DFT results

Compound  Space group  System  Method  Remark  Result
regular Si-O bond near the interface of monoclinic HfO2(001) on amorphous SiO2  -  0.6 Å into the amorphous SiO2 from interface 1, total charge 0, reaction: Si-O + H2 → Si-H + H-O  r²SCAN+rVV10  one path at one site in one model; the bonds that change differ from those named; may include a change elsewhere in the stack; not checked against measurements  reaction energy (negative = exothermic) 1.01 eV
methylated amorphous SiO2 (a model of SiOCH), with 2.8 Si-CH3 and 1.4 OH per nm²  -  bis(ethylcyclopentadienyl)ruthenium adsorbed on a full inhibitor layer of methanesulfonic acid (bound by MeSO3H + OH* → CH3SO3* + H2O; 0.7 per nm²), 1.45 nm² cell  r²SCAN+rVV10  not checked against measurements; one patch of a glass that a learned potential made; the slab may have a lower form  E_ads of the molecule (negative = bound) -0.66 eV
bare Ru(0001)  -  surface Ru atom (bonded to H and 9 Ru, and to C of the adsorbate; level with the adsorbate-free surface's top heavy atom; one of 5 alike) beside intact adsorbed (2,4-dimethylpentadienyl)(ethylcyclopentadienyl)ruthenium, coverage 0.99 per nm²  r²SCAN ΔSCF on r²SCAN+rVV10 geometries  its lab check passed, but had no case like this; partly dissociated, with a bond stretched by over 18%  Ru 3d5/2 BE (vs. EF, one-point calibration to experiment) 279.76 eV; Ru 3d5/2 chemical shift referenced to the substrate's own Ru 3d5/2 line -0.24 eV; initial-state part of BE(Ru 3d5/2) − BE(substrate Ru 3d5/2) -0.20 eV; final-state term of ΔEB(Ru 3d5/2) relative to the substrate peak -0.04 eV
Cu  Fm-3m  substitutional Ge on the Cu site at the 1/2⟨110⟩ 60° dislocation, Burgers vector b = 1/2⟨110⟩, ξ = ⟨110⟩, glide on (111), linear defect density of 1 per 7.6 Å  RPBE on PBEsol geometries  the same calculation in r2SCAN missed its lab check  binding energy to the dislocation (positive = attractive) 0.10 eV
Cd_B in free-standing monolayer h-BN  -  -  r²SCAN+rVV10  depends on the cell's size; not checked against measurements  formation energy when neutral (from hcp Cd and α-B) 8.45 eV
P42/nmc-phase Hf0.5Zr0.5O2 with 12.5% La and 6.25% Si cation substitution, compensated by vacancies on 3.12% of the O sites  -  cell and ions relaxed to zero stress, single Hf13Zr13La4Si2O62 SQS cell  r²SCAN+rVV10  not checked against measurements; the tetragonal cell is distorted, and is tetragonal only on average  K_VRH 191 GPa; Hill average of the shear modulus, μH 60 GPa
gaseous CFClBr  -  name: bromochlorofluoromethyl radical  CCSD(T)//ωB97X-D3(BJ)  -  adiabatic ionization energy 8.10 eV
gaseous MgMe2⁻  -  doublet, anion of: dimethylmagnesium  ωB97X-D3(BJ)  the ion is at best metastable  Hirshfeld partial charge on magnesium 0.00 e; stockholder (Hirshfeld) charge on each methyl ligand -0.50 e; Hirshfeld spin on Mg 0.76; Hirshfeld spin population on each methyl ligand 0.12
reaction Mo(C6H6)2* → Mo(cyclo[CCHCHCHCHCH])(C6H6)* + H* on Si-terminated hexagonal MoSi2(10-11)  -  -  RPBE//rev-vdW-DF2  this method puts whole depositions too far uphill  reaction energy for separately adsorbed reactants and products -0.84 eV
gaseous NbI4  -  name: niobium tetraiodide  B2GP-PLYP-D3(BJ)//ωB97X-D3(BJ)  not checked against measurements; probably a little low, as the bonds to iodine come out too short  vertical electron affinity 2.37 eV; VDE (anion) 2.75 eV
amorphous phase of In-Ga-Zn-O with 5:1:3 cation stoichiometry  -  O atom (bonded to 4 In; 3.60 Å from the defect) at interstitial H (charge +1; as a hydroxyl; nearest metals In at 2.5 Å, In at 2.6 Å, In at 2.7 Å, In at 2.7 Å and In at 3.0 Å)  LAK on r²SCAN geometries  such values missed their lab check; a learned potential made the glass  ¹⁷O quadrupole coupling constant (C_Q) -2.79 MHz
aqueous [Pt(C3H2O4)(H2O)2]  -  square planar, singlet, ligand bound by 2 carboxyl O; ligand, in any protonation state: malonate  B3LYP-D4/C-PCM with 12 explicit outer waters  -  average bond distance between Pt and the carboxyl O of the ligand 2.002 Å; average platinum–water bond length 2.056 Å; number of hydrogen bonds accepted from the solute by outer-shell water molecules 4; count of accepted hydrogen bonds from outer-sphere water 6
GaF3(01-12) with one added GaF3 unit  -  reaction Ga* + F* + Hhfac(g) → Ga(hfac)* + HF(g) at the added Ga atom (originally bonded to 6 F), 2.01 nm² cell  ωB97M-V//r²SCAN+rVV10  not checked against measurements  energy of reaction for ligand uptake -0.58 eV
the gas-phase dissociative ionization e⁻ + WFCl → WCl + F⁺ + 2 e⁻  -  -  PBE0-D3(BJ)//ωB97X-D3(BJ)  not checked against measurements; includes a large, rough spin-orbit shift; a ground state's spin is unsure  minimum energy thermochemically required for the reaction at 0 K 23.07 eV
bare Mo(110)  -  reaction [C4H7O]* + MoCl5 → Cl* + [C4H7O]MoCl4* at a full inhibitor layer of butanal (bound by butanal → C4H7O* + ½ H2; 5.9 per nm²), less one molecule per cell,, 1.54 nm² cell, gas at 10 Pa  transition-state theory on r²SCAN+rVV10  not checked against measurements; each molecule is taken to wait as the bound ion; from a constrained structure, not a true saddle; the adsorbed precursor is ionized, so this holds only at about one per cell; the rate leaves out the wait in a deeper state, so may be far too fast; the top may be a constrained point on the way into the layer; with estimated vibrations  log₁₀ of the Arrhenius prefactor for the surface reaction starting from the adsorbed state, in s⁻¹, at 400 °C 12.2; log10 of the rate constant from the adsorbed state in s⁻¹ at 400 °C 8.4
low-density amorphous structure of InGaZnO4 at 5.24 grams per cubic centimetre  -  In atom (bonded to 5 O at 2.07 to 2.25 Å), pristine, quenched model 6  LAK on r²SCAN geometries  such values missed their lab check, which had only other elements; a learned potential made the glass  indium-115 quadrupolar coupling C_Q -293 MHz
the gas-phase dissociative electron attachment e⁻ + SiI → Si⁻ + I  -  -  CCSD(T)//ωB97X-D3(BJ)  not checked against measurements  minimum energy thermochemically required for the reaction at 0 K 1.55 eV
gas-phase reaction SbCl2(NH2) → SbCl2 + NH2  -  -  PBE0-D3(BJ)  not checked against measurements  bond dissociation energy at 298 K (as an enthalpy) 275.3 kJ/mol; ΔS_rxn at 298 K and 1 bar 150 J/(mol K)
post-reaction complex of the ligand exchange WOCl4 + Zn(C2H5)2 → WO(C2H5)Cl3 + Zn(C2H5)Cl in the gas phase  -  calculated as a singlet  ωB97X-D3(BJ)  -  W–Cl distance (bond broken in the reaction) 2.63 Å; Mayer bond order of the W–Cl bond broken in the reaction 0.47; Zn–C distance (bond broken in the reaction) 4.24 Å; Mayer bond order of the Zn–C bond broken in the reaction 0.00; d(W–C) for the bond formed by the reaction 2.10 Å; W–C Mayer BO (bond made in the reaction) 1.09
Sc + As system (two neutral atoms in free space)  -  lowest state found, head-on (180° c.m. scattering), c.m. energies  scalar-relativistic PBE0  not checked against measurements  r_min(E = 1 eV) 1.811 Å; r_min(E = 3 eV) 1.721 Å; r_min(E = 10 eV) 1.536 Å; r_min(E = 30 eV) 1.300 Å; r_min(E = 100 eV) 1.023 Å; r_min(E = 300 eV) 0.769 Å
Nb + In system (two neutral atoms in free space)  -  lowest-lying electronic state obtained  scalar-relativistic r²SCAN  -  E(HOMO) at a distance of 2.4 Å -3.68 eV
W(110) with adsorbed CF2  -  -  r²SCAN+rVV10//rev-vdW-DF2  the same calculation in rev-vdW-DF2 missed its lab check; some starts fell apart, so it may be short-lived  formation energy E_f with respect to gaseous HF, CH4 and H2 2.10 eV
initially bare Pt(110), after adsorbing 6.9 Cl per nm²  -  0.87 nm² cell  r²SCAN+rVV10  its electronic state is in doubt; r2SCAN+rVV10's magnetism here may be an artefact  number of cleaved back bonds in the supercell 0.0
an N vacancy near the interface of Al2O3 on Al0.25Ga0.75N(0001)  -  4.0 Å into the Al0.25Ga0.75N from interface 1, the Ga face, (0001), of Al0.25Ga0.75N against Al2O3, total charge +2, reaction: H in the N vacancy → the vacancy + H on a nearby anion  HSE06  one path at one site in one model; not checked against measurements  Ea (forward) 2.32 eV
fragmentation of gaseous MoO(NH2)2 into MoO(NH2) and NH2⁻ upon electron capture  -  -  CCSD(T)//ωB97X-D3(BJ)  not checked against measurements; some of this molecule's thresholds have a large triples correction; a ground state's spin is unsure  minimum energy thermochemically required for the reaction at 0 K 3.01 eV
fluorinated anatase TiO2(101) at an F density of 10.3 per nm²  -  reaction Ti* + F* + SiCl4(g) → TiCl* + SiFCl3(g) at a top Ti atom (originally bonded to 4 O and 2 F), surface unit cell of 1.16 nm²  ωB97M-V//r²SCAN+rVV10  not checked against measurements  energy of reaction for ligand uptake -0.28 eV
Rh  Fm-3m  free-standing (110) slab, 0.94 nm thick,, number of atomic layers: 7, T: 300 K, transport axis: [1-10]  PBEsol on rescaled r²SCAN geometries  not checked against measurements; functionals differ widely on its moments  G_ball/W 22.4 G₀/nm; area-specific ballistic conductance G_bal/A 1.85 ×10¹⁵ S/m²; ballistic conductance per unit area relative to bulk 0.797; (σ/τ)/(σ/τ)_bulk at equal constant τ 0.581
short-circuited Ru(0001)/Hf0.5Zr0.5O2(111)/Ru(0001) capacitor with a polar Pca2_1 film  -  6 cation planes thick, ordered alloy, hcp Ru strained to fit the film, abrupt single-domain model, polarization counted from cubic fluorite, with W in place of all the outermost cations and 1 O added for each outermost cation at its top interface, at the bottom electrode  TASK on r²SCAN+rVV10 geometries  the same calculation in r2SCAN+rVV10 missed its lab check; includes any change in the interface's bonding  ferroelectric modulation of the electron barrier height (polarisation away from minus towards the electrode) -0.23 eV
freestanding HfO2 membrane with (011) faces and 8 cation layers, derived from the polar oIII polymorph (Pca2_1)  -  c as the polar axis, uptake of 3 H2O per surface in a 37 Å² cell  LDA on r²SCAN+rVV10 geometries  the same calculation in r2SCAN+rVV10 missed its lab check; includes the effect of the field from its faces' net charge; rough, as the bare film leaves this phase  mean H2O uptake energy per molecule, relative to the adsorbate-free film (negative if downhill) -1.513 eV
amorphous phase of In-Ga-Zn-O with 5:1:6 cation stoichiometry  -  Zn atom (bonded to 4 O; 3.70 Å from the defect) at an O vacancy (charge +2; the missing O was bonded to 2 In and 2 Zn; nearest metals Zn at 2.0 Å, Zn at 2.4 Å, In at 2.4 Å, In at 2.7 Å and Zn at 3.0 Å)  LAK on r²SCAN geometries  such values missed their lab check; a learned potential made the glass  electric quadrupole interaction constant C_Q(⁶⁷Zn) 22.0 MHz
gas-phase reaction Ti(N(CH3)2)4 + cyclo[NHSiH2NHSiH2] → Ti(cyclo[NSiH2NHSiH2])(N(CH3)2)3 + HN(CH3)2  -  second reactant: a molecular model of a silazane ring of two Si; surface modeled: silicon nitride  PBE0-D3(BJ)//ωB97X-D3(BJ)  not checked against measurements; a structure keeps a stray imaginary mode  enthalpy of the singlet transition state relative to the separated reactants at 298 K 21.0 kJ/mol
cyclo[CCCHCHCH]/NbSi2(10-12) adsorption system (Si-terminated surface)  -  -  optB88-vdW//rev-vdW-DF2  the same calculation in rev-vdW-DF2 missed its lab check; the surface itself rearranges  formation energy relative to CH4(g) and H2(g) 5.10 eV